Simulation summary

tetragonal Cu4Zr6ScY (I4mm) was studied in DFT (PBEsol) (remark: doubtful: it relaxed to a cell whose proportions differ from the given one's by over 8%), where its density of states within about 0.4 eV of the Fermi level equals 0.895 states/eV per atom. Within DFT-LDA, hexagonal WNb2TaSe8 (P-6m2) is found to have a density of states within about 0.4 eV of the Fermi level of 0.578 states/eV per atom. Within DFT (PBEsol), triclinic PbSnCu8Pt6 (P-1) (under biaxial strain of -1.5% in the (001) plane, other dimensions fixed) is found to have a density of states within about 0.4 eV of the Fermi level of 0.341 states/eV per atom, an energy relative to the unstrained cell of 8.325 meV/atom and a mean in-plane stress, positive in tension of -6.597 GPa. trigonal Mo2HfSi3C6 (P3m1) was studied in DFT-LDA (remark: doubtful: the average over energy may be far from the value at the Fermi level itself, and can even change the other way), where its density of states within about 0.4 eV of the Fermi level equals 0.413 states/eV per atom. Ga5AlN2As4 (Cm) (-3% uniaxial strain along [001]) was studied in MS-B86bl (remark: doubtful: the average over energy may be far from the value at the Fermi level itself, and can even change the other way), where its density of states within about 0.4 eV of the Fermi level equals 0.033 states/eV per atom. orthorhombic NiPtFeMn (Pmmm) (external pressure of 4.5 GPa) was studied in DFT (PBEsol), where its density of states within about 0.4 eV of the Fermi level equals 0.909 states/eV per atom and its largest spin moment on one atom equals 2.943 μB. ZrB2C (R-3m) was studied in PBEsol+SOC, where its density of states within about 0.4 eV of the Fermi level equals 0.298 states/eV per atom. cubic MnZr2S4 (Fd-3m) (magnetic ordering: ferromagnetic) was studied in r2SCAN meta-GGA, where its density of states within about 0.4 eV of the Fermi level equals 0.481 states/eV per atom, its spin polarisation near the Fermi level equals -16.34 % and its largest spin moment on one atom equals 3.964 μB. Within DFT (PBEsol), orthorhombic CdTl5Fe (Ama2) is found to have a density of states within about 0.4 eV of the Fermi level of 0.720 states/eV per atom, a spin polarisation near the Fermi level of -42.46 % and a largest spin moment on one atom of 2.706 μB. Within OFR2, hexagonal Cu6Pt3NiSc6 (P-6) (external pressure of 6 GPa) is found to have a density of states within about 0.4 eV of the Fermi level of 0.666 states/eV per atom. hexagonal Co3V (P63/mmc) (+3% (0001) biaxial strain) was studied in HISS, where its density of states within about 0.4 eV of the Fermi level equals 0.287 states/eV per atom. tetragonal W2Ca3N6 (I4/mmm) (-1% (001) biaxial strain) was studied in HSE06 hybrid DFT, where its density of states within about 0.4 eV of the Fermi level equals 0.049 states/eV per atom. Within vdW-DF-cx, InGaAl4P2As4 (C2/m) is found to have a density of states within about 0.4 eV of the Fermi level of 0.385 states/eV per atom. Within BEEF-vdW, orthorhombic Sc8AsPBi6 (Immm) (+0.5% (100) biaxial strain) is found to have a density of states within about 0.4 eV of the Fermi level of 0.311 states/eV per atom, an energy relative to the unstrained cell of 0.457 meV/atom and a mean in-plane stress, positive in tension of 0.540 GPa. rhombohedral Co6Mo7 (R-3m) (uniaxial strain ∥ [1-100]: +4.5%, transverse dimensions constant) was studied in DFT (PBEsol), where its density of states within about 0.4 eV of the Fermi level equals 1.104 states/eV per atom, its energy relative to the unstrained cell equals 33.33 meV/atom and its uniaxial stress, positive in tension equals 17.80 GPa. Within HSE06 hybrid DFT, trigonal Ti2VSi3C6 (P3m1) (uniaxial strain ∥ [11-20]: +2%, transverse dimensions constant) is found to have a density of states within about 0.4 eV of the Fermi level of 0.180 states/eV per atom.